DFT results

Within r2SCAN, AsBiCu₂O₆ [Pnma] is found to have a formation enthalpy of -1.1 eV atom⁻¹.